Computed values

Calculations on a vacancy–arsenic defect pair (V_C–As_Si) in 4H-SiC (4H polytype, charge 0, spin 1/2, on the hexagonal site of Si and the quasi-cubic site of C, about Cs symmetry, nucleus: C with 4 Si at 1.88 to 1.89 Å, 1.88 Å from the atom with the most spin) with DD-PBE0 on HSE06 geometries yield an isotropic HFCC for ¹³C of 32.1 MHz, a b(¹³C) (where A∥ = a + 2b) of 3.90 MHz and a N↑ − N↓ in the atom's Voronoi cell of 0.044 electrons.